Simulation summary

In$_{3}$GaSbP$_{3}$ (space group R3m) by PET-OMat-S (machine-learned potential) => average volume per atom 27.3 Å³ per atom
niobium tungsten selenide (NbWSe$_{4}$) (space group Cm) by rev-vdW-DF2 => calculated electronic band gap 0.00 eV
hafnium titanium vanadium nitride (HfTiVN$_{3}$) (space group Imm2), (0 1 0) facet, 6.5 Å film by optB88-vdW (remark: doubtful: it includes the strain energy of another functional's geometry) => surface energy 1.66 J/m^2
Bi$_{2}$Te$_{2}$Se, 2D sheet, under -1% of biaxial strain in its plane by PBEsol => E$_{vac}$ − E$_{CBM}$ 4.43 eV
ZrSiC$_{2}$ (space group P6$_{3}$mc), (11$\bar{2}$0) facet, 5.0 Å film by PBEsol => surface energy 1.76 J/m^2
Sc2TaNbO8 (space group P2) by PBEsol => density 5.883 g/cm^3, average nearest-neighbor distance 1.948 Å, unit-cell edge length a 4.808 Å, cell parameter along the b axis 5.673 Å, lattice parameter c 5.091 Å, cell angle beta (conventional cell) 91.30 °
SiGe (space group P-6m2), N substituting for Ge, under +0.8% of biaxial strain in the (0001) plane, 1 in 18 by SevenNet-l3i5 (machine-learned potential) => substitutional energy 0.69 eV
Be-Ta compound BeTa$_{2}$ (space group I4/mcm), (1 0 1) facet, 7.5 Å film by PBEsol => average nearest-neighbor distance 2.444 Å, vertical distance between the film's topmost and bottommost nuclei 6.032 Å, shortest interatomic distance 2.348 Å
MgZnSi$_{2}$N$_{4}$ (space group P2$_{1}$), Si$_\text{N}^{×}$ (site 2 of 4), 32-atom cell by PBE => maximum host-atom displacement Δr$_{max}$ 0.369 Å
AuTl2 (space group I4/mcm), (101) surface, 6.7 Å film by PBE => calculated electronic band gap 0.00 eV [experimental value: bulk AuTl2 (CuAl2 type (C16), metastable, I4/mcm): band gap = 0 eV (a metal, no gap)]
In₄TeSeS₂ (space group Cm) by LDA (remark: doubtful: the gap is so narrow that the bands may be inverted) => hole effective mass (harmonic mean over directions) 0.116 m₀
yttrium scandium indium nitride (YSc$_{2}$InN$_{4}$) (space group R$\bar{3}$m) by PET-OMat-S (machine-learned potential) => E$_{form}$ -1.33 eV atom⁻¹
SnSTe (space group P3m1) by LDA => D(E) averaged from about 0.4 eV below to about 0.4 eV above E$_{F}$ 0.355 states/eV per atom
PdSeS (space group P2$_{1}$2$_{1}$2$_{1}$), (0 1 0) facet, 5.8 Å film by PBEsol => average nearest-neighbor distance 2.272 Å, vertical distance between the film's topmost and bottommost nuclei 4.522 Å, shortest interatomic distance 2.266 Å
PtNiCuAl2 (space group P3m1), (11-20) surface, 4.1 Å film by SevenNet-0 (machine-learned potential) => surface energy 1.37 J/m^2
Hf$_{3}$Ti$_{3}$C$_{2}$N$_{4}$ (space group Cm), V$_\text{Ti}^{×}$ (next to 2 C and 4 N), 36-atom cell by PBEsol => D(E) averaged from about 0.4 eV below to about 0.4 eV above E$_{F}$ 0.239 states/eV per atom
CdGa2O4 (space group R3m) by MACE-MPA-0 (machine-learned potential) => bulk modulus B 118 GPa
W3SiC4 (space group P-43m) by PBEsol => speed of sound (longitudinal, polycrystalline) 5.735 km s⁻¹, polycrystalline shear wave velocity 2.573 km s⁻¹, Debye temperature from elastic wave velocities 375.9 K
hafnium zirconate (HfZrO$_{4}$) (space group P$\bar{4}$m2), V$_\text{Zr}^{×}$, 24-atom cell, from the pure elements by MACE-MPA-0 (machine-learned potential) => E$_{form}$ 15.64 eV
Tb-Y-Al compound TbYAl$_{8}$ (space group Imm2) by r2SCAN => E$_{form}$ -0.37 eV atom⁻¹
zirconium titanium tantalum silicide (ZrTi$_{2}$TaSi$_{8}$) (space group Pmm2), Sb$_\text{Si}$ (site 4 of 8), 6.25% Sb by LDA => D(E) averaged from about 0.4 eV below to about 0.4 eV above E$_{F}$ 0.410 states/eV per atom
Ni2STe (space group R3m), sheet, 2 layers by PBE+D3(BJ) (remark: doubtful) => work function 5.12 eV
ScInN2 (space group C2/m) by LDA => In–neighbour distance averaged over the 6 closest atoms 2.297 Å
tantalum niobium selenide (TaNb$_{3}$Se$_{8}$) (space group P3m1), V$_\text{Se}^{×}$ (site 2 of 8), 36-atom cell, from the pure elements by PBE+D3(BJ) => E$_{form}$ 2.93 eV